Simulation summary

a Mo₂Ni₂W(100) slab [C2/m, monoclinic] (thickness t = 7.9 Å) was studied in PBE, where its surface energy γ equals 2.73 J/m².
Within MACE-MPA-0 (machine-learned potential), an Ag₃Pd(112̄0) slab [P6̄m2, hexagonal] (thickness t = 4.2 Å) is found to have a surface energy γ of 1.01 J/m².
Within PBEsol, a tetragonal hafnium oxide(100) slab (thickness t = 5.3 Å) is found to have a surface energy γ of 1.91 J/m².
The (11-20) surface of HfNbCN [R3m] (9.6 Å film) was studied in PBE, where its surface energy γ equals 2.73 J/m².
a rutile tin dioxide(001) slab (thickness t = 8.0 Å) was studied in PBEsol, where its surface energy γ equals 2.07 J/m².
a rutile-type silica(001) slab (thickness t = 8.1 Å) was studied in PBE, where its surface energy γ equals 2.50 J/m². In the lab, SiO2 (phase not stated) shows a mean surface energy of 0.287 J/m².
Within AM05, a MnRbTe₂(100) slab [I4̄m2, tetragonal] (thickness t = 6.5 Å) (remark: doubtful: it includes the strain energy of another functional's geometry) is found to have a surface energy γ of 0.40 J/m².
Within CHGNet 0.3.0 (machine-learned potential), the (0001) surface of C40 CrSi2 [P6222] (4.2 Å film) is found to have a surface energy γ of 0.62 J/m².
an Al₃NiPt(112̄0) slab [P3m1, trigonal] (thickness t = 6.2 Å) was studied in LDA (remark: doubtful: it includes the strain energy of another functional's geometry), where its surface energy γ equals 1.77 J/m².
Within TPSS, the (111) surface of Cs2ZrI6 [Fm-3m] (20.0 Å film) (remark: doubtful: it includes the strain energy of another functional's geometry) is found to have a surface energy γ of 0.02 J/m².
a CdPb₃S₄(112̄0) slab [R3̄m, rhombohedral] (thickness t = 10.2 Å) was studied in PBE, where its surface energy γ equals 0.35 J/m².
Within PBE, an orthorhombic zinc germanium nitride(100) slab (thickness t = 13.5 Å) (remark: doubtful: it includes the strain energy of another functional's geometry) is found to have a surface energy γ of 1.65 J/m².
Within WC, a GeMn₃(111) slab [Pm3̄m, cubic] (thickness t = 8.3 Å) (remark: doubtful: it includes the strain energy of another functional's geometry) is found to have a surface energy γ of 2.10 J/m².
a GeN₂Sn(010) slab [Ima2, orthorhombic] (thickness t = 11.5 Å) was studied in optB88-vdW, where its surface energy γ equals 1.14 J/m².
The (001) surface of AuCu2Sn [Cmcm] (8.8 Å film) was studied in PET-OMAD-S (machine-learned potential), where its surface energy γ equals 0.92 J/m².
Within PBEsol, a Cu3Au-type Ir₃Sc(111) slab (thickness t = 4.5 Å) is found to have a surface energy γ of 2.29 J/m².
a Mo₅W(100) slab [P2/m, monoclinic] (thickness t = 5.4 Å) was studied in PBEsol, where its surface energy γ equals 3.47 J/m².
Within revPBE, an AgCl₃Li₂(010) slab [Immm, orthorhombic] (thickness t = 10.5 Å) (remark: doubtful: it includes the strain energy of another functional's geometry) is found to have a surface energy γ of -0.03 J/m².
Within PBEsol, a Ca₃O₄Sr(010) slab [C2/m, monoclinic] (thickness t = 8.6 Å) is found to have a surface energy γ of 1.49 J/m².
Within PBE, a N₅Sc₃Y₂(010) slab [Immm, orthorhombic] (thickness t = 4.7 Å) (remark: doubtful: it includes the strain energy of another functional's geometry) is found to have a surface energy γ of 0.93 J/m².
a Ge₂NiPt(010) slab [Pmc2₁, orthorhombic] (thickness t = 5.9 Å) was studied in PET-OMat-S (machine-learned potential), where its surface energy γ equals 1.44 J/m².
Within PBEsol, a C14 Al₂Hf(101̄0) slab [P6₃/mmc, hexagonal] (thickness t = 13.6 Å) (remark: doubtful: it includes the strain energy of another functional's geometry) is found to have a surface energy γ of 1.86 J/m².
Within PBE+D4, a bismuth oxyselenide(101) slab [I4/mmm, tetragonal] (thickness t = 7.5 Å) is found to have a surface energy γ of 0.68 J/m².
Within PET-OMAD-S (machine-learned potential), the (100) surface of epsilon-Cu3Sn [Pmmn] (4.3 Å film) is found to have a surface energy γ of 1.02 J/m².
Within PBE, a B₂Co₂La(100) slab [I4/mmm, tetragonal] (thickness t = 3.6 Å) is found to have a surface energy γ of 2.26 J/m².
a fcc cobalt(111) slab (thickness t = 10.0 Å) was studied in LDA (VWN) (remark: doubtful: it includes the strain energy of another functional's geometry), where its surface energy γ equals 2.74 J/m². In experiments on Co (Fm-3m), the mean surface energy is 2.282 J/m² (high temperature, near melting point).
a LN-type zinc metastannate(112̄0) slab (thickness t = 5.4 Å) was studied in PET-MAD-S 1.6 (machine-learned potential), where its surface energy γ equals 1.46 J/m².
The (0001) surface of layered hexagonal AlN [P63/mmc] (10.4 Å film) was studied in PET-OMat-S (machine-learned potential), where its surface energy γ equals 0.75 J/m².
Within LDA, a B1 rubidium chloride(001) slab (thickness t = 13.1 Å) (remark: doubtful: it includes the strain energy of another functional's geometry) is found to have a surface energy γ of 0.18 J/m².
The (10-10) surface of Ag2In3 [P-3m1] (4.1 Å film) was studied in PW91 (remark: doubtful: it includes the strain energy of another functional's geometry), where its surface energy γ equals 0.71 J/m².
Within MACE-MPA-0 (machine-learned potential), a fluorite-type lutetium dihydride(110) slab [Fm3̄m, cubic] (thickness t = 14.2 Å) is found to have a surface energy γ of 1.12 J/m².
Within PBEsol, the (010) surface of TiIrO4 [P21/c] (9.7 Å film) is found to have a surface energy γ of 1.49 J/m².